{"compound": "Al₇BN₈", "space_group": "Cm", "system": "Cd on the Al site, chemically ordered alloy, 4b position with a first shell of 4 N at a mean radius of 1.90 Å, growth most favourable to this defect, μ − μ_element = 0 eV for Cd and -2.23 eV for Al", "method": "r2SCAN with HSE06 band edges", "remark": "the host itself is unstable; the chemical potentials are unsure; not checked against measurements", "E_f(q = +2, E_F = E_VBM) [eV]": 2.02, "E_f(q = 0, E_F = E_VBM) [eV]": 3.89, "E_f(q = -1, E_F = E_VBM) [eV]": 5.13, "E_f(q = -2, E_F = E_VBM) [eV]": 10.63, "E_f(q = -3, E_F = E_VBM) [eV]": 15.54, "E_form (E_F at midgap) [eV]": 2.58}
{"compound": "rhombohedral BaTiO3", "space_group": "R3m", "system": "Mn on Ba's site, with the pure elements as reservoirs", "method": "HSE06 hybrid DFT", "remark": "an unsure finite-size correction; a hybrid suits this metal reservoir poorly; not checked against measurements", "E_f(q = +5, E_F = E_VBM) [eV]": -1.53}
{"compound": "InAl3P4", "space_group": "P-43m", "system": "Ca on In's site, an ordered alloy, in the growth that favours it most, with chemical potentials relative to the elements of -2.4 eV for Ca and -0.52 eV for In", "method": "r2SCAN with HSE06 band edges", "remark": "the defect may not keep this charge in a larger cell; not checked against measurements", "E_f(q = +2, E_F = E_VBM) [eV]": 3.20, "E_f(q = +1, E_F = E_VBM) [eV]": 3.11}
{"compound": "ZnMgO₂", "space_group": "Pmc2₁", "system": "Rh on the Mg site, ordered alloy, under the most favorable growth conditions for the defect, Δμ_Rh = 0 eV and Δμ_Mg = -4.36 eV relative to the elemental phases", "method": "r2SCAN with HSE06 band edges", "remark": "the host itself is unstable; the chemical potentials are unsure; an unsure finite-size correction; not checked against measurements", "E_f(q = +3, E_F = E_VBM) [eV]": -1.66}
{"compound": "Ge₄Se₃S", "space_group": "P1̄", "system": "Ru at an interstitial site, atomically ordered alloy, each species in equilibrium with its pure elemental phase", "method": "HSE06 hybrid DFT", "remark": "a lower state may be missing; a hybrid suits this metal reservoir poorly; not checked against measurements", "E_f(q = -2, E_F = E_VBM) [eV]": 2.53}
{"compound": "cristobalite-like GeSe₂", "space_group": "I4̄2d", "system": "Te on the Se site, under the most favourable growth conditions for the dopant, Δμ_Te = 0 eV and Δμ_Se = -0.39 eV relative to the elemental phases", "method": "r2SCAN+rVV10 with HSE06 band edges", "remark": "not checked against measurements", "E_f(q = +1, E_F = E_VBM) [eV]": -0.09, "E_f(q = 0, E_F = E_VBM) [eV]": 0.14, "E_f(q = -1, E_F = E_VBM) [eV]": 2.38, "E_f(q = -2, E_F = E_VBM) [eV]": 4.20, "E_form (E_F at midgap) [eV]": 0.14}
{"compound": "ZnMgSe₂", "space_group": "P4̄m2", "system": "Al on the Mg site, ordered alloy, under the most favorable growth conditions for the defect, Δμ_Al = -0.1 eV and Δμ_Mg = -1.29 eV relative to the elemental phases", "method": "r2SCAN+rVV10 with HSE06 band edges", "remark": "not checked against measurements", "E_f(q = +1, E_F = E_VBM) [eV]": -2.00, "E_f(q = -1, E_F = E_VBM) [eV]": 4.33, "E_form (E_F at midgap) [eV]": -0.53}
{"compound": "PbZrO3", "space_group": "Pbam", "system": "interstitial Pt, in the growth that favours it most, with chemical potentials relative to the elements of 0 eV for Pt", "method": "r2SCAN with HSE06 band edges", "remark": "a lower state may be missing; not checked against measurements", "E_f(q = +4, E_F = E_VBM) [eV]": -3.38, "E_f(q = +3, E_F = E_VBM) [eV]": -2.44, "E_f(q = +2, E_F = E_VBM) [eV]": -1.34, "E_f(q = +1, E_F = E_VBM) [eV]": 0.90, "E_f(q = 0, E_F = E_VBM) [eV]": 2.51, "E_f(q = -1, E_F = E_VBM) [eV]": 6.18}
{"compound": "ZrHfO₄", "space_group": "P1̄", "system": "Ti at an interstitial site, atomically ordered alloy, each species in equilibrium with its pure elemental phase", "method": "HSE06 hybrid DFT", "remark": "a lower state may be missing; a hybrid suits this metal reservoir poorly; not checked against measurements", "E_f(q = -1, E_F = E_VBM) [eV]": 8.16, "E_f(q = -2, E_F = E_VBM) [eV]": 13.48}
{"compound": "Zn₄SeS₃", "space_group": "P4̄3m", "system": "Ti on the Zn site, ordered alloy, under the most favorable growth conditions for the defect, Δμ_Ti = -1.58 eV and Δμ_Zn = -0.23 eV relative to the elemental phases", "method": "r2SCAN with HSE06 band edges", "remark": "not checked against measurements", "E_f(q = +2, E_F = E_VBM) [eV]": -1.29, "E_f(q = +1, E_F = E_VBM) [eV]": -0.41, "E_f(q = 0, E_F = E_VBM) [eV]": 1.40, "E_f(q = -1, E_F = E_VBM) [eV]": 5.07, "E_f(q = -2, E_F = E_VBM) [eV]": 8.18, "E_form (E_F at midgap) [eV]": 1.11}
{"compound": "luzonite Ga3AlAs4", "space_group": "P-43m", "system": "B on As's site, an ordered alloy, in the growth that favours it most, with chemical potentials relative to the elements of -0.09 eV for B and -0.9 eV for As", "method": "r2SCAN with HSE06 band edges", "remark": "not checked against measurements", "E_f(q = -1, E_F = E_VBM) [eV]": 2.99, "E_f(q = -2, E_F = E_VBM) [eV]": 3.34, "E_form (E_F at midgap) [eV]": 1.67}
{"compound": "t-ZrO₂", "system": "Be on the Zr site, chemical potentials referenced to the elemental phases", "method": "HSE06 hybrid DFT", "remark": "a hybrid suits this metal reservoir poorly; not checked against measurements", "E_f(q = +4, E_F = E_VBM) [eV]": 2.17, "E_f(q = +3, E_F = E_VBM) [eV]": 3.23, "E_f(q = +2, E_F = E_VBM) [eV]": 4.67}
{"compound": "Zn₇MgSe₈", "space_group": "F4̄3m", "system": "As on the Mg site, ordered alloy, under the most favorable growth conditions for the defect, Δμ_As = 0 eV and Δμ_Mg = -2.71 eV relative to the elemental phases", "method": "r2SCAN with HSE06 band edges", "remark": "not checked against measurements", "E_f(q = +2, E_F = E_VBM) [eV]": -0.18, "E_f(q = +1, E_F = E_VBM) [eV]": 0.11, "E_f(q = 0, E_F = E_VBM) [eV]": 1.97, "E_f(q = -1, E_F = E_VBM) [eV]": 4.21, "E_form (E_F at midgap) [eV]": 1.36}
{"compound": "c-BN", "system": "Pd at an interstitial site, growth conditions chosen to minimise the dopant's formation energy, Pd chemical potential 0 eV referenced to the element", "method": "r2SCAN with HSE06 band edges", "remark": "a lower state may be missing; an unsure finite-size correction; not checked against measurements", "E_f(q = +3, E_F = E_VBM) [eV]": 13.07, "E_f(q = +2, E_F = E_VBM) [eV]": 13.80}
{"compound": "AlGa₃P₄", "space_group": "P4̄3m", "system": "Pd on the Ga site, atomically ordered alloy, each species in equilibrium with its pure elemental phase", "method": "HSE06 hybrid DFT", "remark": "a hybrid suits this metal reservoir poorly; not checked against measurements", "E_f(q = -3, E_F = E_VBM) [eV]": 6.80}
{"compound": "Dy2O3", "space_group": "Ia-3", "system": "Se on O's site, in the growth that favours it most, with chemical potentials relative to the elements of 0 eV for Se and -2.11 eV for O", "method": "r2SCAN with HSE06 band edges", "remark": "the guest's 4f shell is frozen; not checked against measurements", "E_f(q = +3, E_F = E_VBM) [eV]": -1.61, "E_f(q = +2, E_F = E_VBM) [eV]": -1.04, "E_f(q = 0, E_F = E_VBM) [eV]": 2.74, "E_f(q = -1, E_F = E_VBM) [eV]": 7.88, "E_f(q = -2, E_F = E_VBM) [eV]": 13.59, "E_form (E_F at midgap) [eV]": 2.74}
{"compound": "β-Ga2O3", "space_group": "C2/m", "system": "Si on O's site, on the 4i site with 3 Ga neighbours at a mean 1.87 Å, in the growth that favours it most, with chemical potentials relative to the elements of -2.33 eV for Si and -3.37 eV for O", "method": "r2SCAN with HSE06 band edges", "remark": "an unsure finite-size correction; not checked against measurements", "E_f(q = +6, E_F = E_VBM) [eV]": -10.88, "E_form (E_F at midgap) [eV]": 1.71}
{"compound": "Ta₃N₅", "space_group": "Cmcm", "system": "Ag at an interstitial site, growth conditions chosen to minimise the dopant's formation energy, Ag chemical potential 0 eV referenced to the element", "method": "r2SCAN with HSE06 band edges", "remark": "a lower state may be missing; not checked against measurements", "E_f(q = +3, E_F = E_VBM) [eV]": -0.49, "E_f(q = +2, E_F = E_VBM) [eV]": -0.16, "E_f(q = +1, E_F = E_VBM) [eV]": -0.16, "E_form (E_F at midgap) [eV]": 0.98}
{"compound": "Al₇ScN₈", "space_group": "Cm", "system": "Ag on the Al site, ordered alloy, 2a site coordinated by 4 N at an average distance of 1.91 Å, under the growth conditions most favorable for this defect, Δμ_Ag = 0 eV and Δμ_Al = -2.23 eV relative to the elemental phases", "method": "r2SCAN with HSE06 band edges", "remark": "the host itself is unstable; the chemical potentials are unsure; an unsure finite-size correction; not checked against measurements", "E_f(q = +4, E_F = E_VBM) [eV]": 4.27}
{"compound": "tellurobismuthite (Bi₂Te₃)", "system": "Ta at an interstitial site, chemical potentials referenced to the elemental phases", "method": "HSE06 hybrid DFT", "remark": "a lower state may be missing; an unsure finite-size correction; a hybrid suits this metal reservoir poorly; not checked against measurements", "E_f(q = +5, E_F = E_VBM) [eV]": -0.48}
{"compound": "GaAlSb2", "space_group": "P-4m2", "system": "Re on Ga's site, an ordered alloy, in the growth that favours it most, with chemical potentials relative to the elements of -0.21 eV for Re and -0.41 eV for Ga", "method": "r2SCAN+rVV10 with HSE06 band edges", "remark": "not checked against measurements", "E_f(q = +2, E_F = E_VBM) [eV]": 3.38, "E_f(q = +1, E_F = E_VBM) [eV]": 3.28, "E_f(q = 0, E_F = E_VBM) [eV]": 3.51, "E_f(q = -1, E_F = E_VBM) [eV]": 4.68, "E_f(q = -2, E_F = E_VBM) [eV]": 6.20, "E_form (E_F at midgap) [eV]": 3.51}
{"compound": "rhombohedral AlLaO₃", "space_group": "R3̄c", "system": "As at an interstitial site, growth conditions chosen to minimise the dopant's formation energy, As chemical potential 0 eV referenced to the element", "method": "r2SCAN with HSE06 band edges", "remark": "a lower state may be missing; not checked against measurements", "E_f(q = +3, E_F = E_VBM) [eV]": 1.11, "E_f(q = +2, E_F = E_VBM) [eV]": 3.67, "E_f(q = +1, E_F = E_VBM) [eV]": 6.01, "E_f(q = -1, E_F = E_VBM) [eV]": 13.92, "E_form (E_F at midgap) [eV]": 8.67}
{"compound": "cubic Sc₂O₃", "system": "Fe on the Sc site, at the 8a Wyckoff position, CN = 6 (O), d_avg = 2.12 Å, growth conditions most favourable for incorporation, Δμ(Fe) = -2.59 eV, Δμ(Sc) = -8.01 eV, zero = pure element", "method": "r2SCAN with HSE06 band edges", "remark": "the defect may not keep this charge in a larger cell; not checked against measurements", "E_f(q = -3, E_F = E_VBM) [eV]": 15.47}
{"compound": "alpha-Al₂O₃", "space_group": "R3̄c", "system": "P on the O site, chemical potentials referenced to the elemental phases", "method": "HSE06 hybrid DFT", "remark": "not checked against measurements", "E_f(q = +3, E_F = E_VBM) [eV]": 0.18}
{"compound": "Ge₄SeS₃", "space_group": "P1̄", "system": "I on the S site, ordered alloy, 2i site, 3 Ge neighbors at 2.43 Å on average, most favorable growth conditions for the defect, Δμ_I = -1.06 eV, Δμ_S = -0.6 eV relative to the elements", "method": "r2SCAN+rVV10 with HSE06 band edges", "remark": "not converged with the cell's size; not checked against measurements", "E_f(q = +1, E_F = E_VBM) [eV]": 0.86, "E_form (E_F at midgap) [eV]": 1.67}
{"compound": "MgZn3Se4", "space_group": "P-43m", "system": "Co on Mg's site, an ordered alloy, in the growth that favours it most, with chemical potentials relative to the elements of -0.13 eV for Co and -2.42 eV for Mg", "method": "r2SCAN with HSE06 band edges", "remark": "not converged with the cell's size; not checked against measurements", "E_f(q = +1, E_F = E_VBM) [eV]": -0.09}
{"compound": "monoclinic As2Se3", "space_group": "P21/c", "system": "I on Se's site, on the 4e site with 2 As neighbours at a mean 2.43 Å, in the growth that favours it most, with chemical potentials relative to the elements of -1.06 eV for I and -0.23 eV for Se", "method": "r2SCAN+rVV10 with HSE06 band edges", "remark": "not checked against measurements", "E_f(q = +1, E_F = E_VBM) [eV]": 0.68, "E_f(q = 0, E_F = E_VBM) [eV]": 1.77, "E_form (E_F at midgap) [eV]": 1.68}
{"compound": "CdMg₃Te₄", "space_group": "P4̄3m", "system": "Be on the Mg site, ordered alloy, under the most favorable growth conditions for the defect, Δμ_Be = 0 eV and Δμ_Mg = -1.14 eV relative to the elemental phases", "method": "r2SCAN+rVV10 with HSE06 band edges", "remark": "not checked against measurements", "E_f(q = +2, E_F = E_VBM) [eV]": 0.58, "E_f(q = 0, E_F = E_VBM) [eV]": 0.33, "E_form (E_F at midgap) [eV]": 0.33}
{"compound": "t-HfO₂", "system": "Rh on the Hf site, under the most favourable growth conditions for the dopant, Δμ_Rh = -0.32 eV and Δμ_Hf = -8.7 eV relative to the elemental phases", "method": "r2SCAN with HSE06 band edges", "remark": "not checked against measurements", "E_f(q = +4, E_F = E_VBM) [eV]": -3.74, "E_f(q = +3, E_F = E_VBM) [eV]": -2.44, "E_f(q = +2, E_F = E_VBM) [eV]": -1.12, "E_f(q = +1, E_F = E_VBM) [eV]": 0.38, "E_f(q = 0, E_F = E_VBM) [eV]": 1.99, "E_f(q = -1, E_F = E_VBM) [eV]": 4.60}
{"compound": "zircon (ZrSiO₄)", "system": "Au at an interstitial site, growth conditions chosen to minimise the dopant's formation energy, Au chemical potential 0 eV referenced to the element", "method": "r2SCAN with HSE06 band edges", "remark": "a lower state may be missing; an unsure finite-size correction; not checked against measurements", "E_f(q = +4, E_F = E_VBM) [eV]": 0.22, "E_f(q = +3, E_F = E_VBM) [eV]": 0.36}
{"compound": "Al₃GaP₄", "space_group": "P4̄3m", "system": "Ag on the Ga site, ordered alloy, under the most favorable growth conditions for the defect, Δμ_Ag = 0 eV and Δμ_Ga = -0.97 eV relative to the elemental phases", "method": "r2SCAN with HSE06 band edges", "remark": "not checked against measurements", "E_f(q = +1, E_F = E_VBM) [eV]": 1.94, "E_f(q = 0, E_F = E_VBM) [eV]": 2.18, "E_f(q = -2, E_F = E_VBM) [eV]": 4.34}
{"compound": "3R-MoS₂", "system": "Bi on the Mo site, under the most favourable growth conditions for the dopant, Δμ_Bi = -1.13 eV and Δμ_Mo = -2.97 eV relative to the elemental phases", "method": "r2SCAN+rVV10 with HSE06 band edges", "remark": "not checked against measurements", "E_f(q = +1, E_F = E_VBM) [eV]": 4.97, "E_f(q = 0, E_F = E_VBM) [eV]": 4.86, "E_f(q = -1, E_F = E_VBM) [eV]": 5.18, "E_f(q = -2, E_F = E_VBM) [eV]": 6.36, "E_f(q = -3, E_F = E_VBM) [eV]": 7.95, "E_form (E_F at midgap) [eV]": 4.46}